Calculated properties

CuPdHf in P4/nmm, no. 129 | r²SCAN | unscreened Drude plasma frequency ħω_p: 4.25 eV | minimum unscreened plasma energy over polarizations: 3.64 eV | lowest plasmon excitation energy: 11.68 eV | solar absorptance of an opaque sample: 52 % | visible transmittance T_vis at a film thickness of 10 nm: 28 % | width of the hyperbolic frequency range: 0.00 eV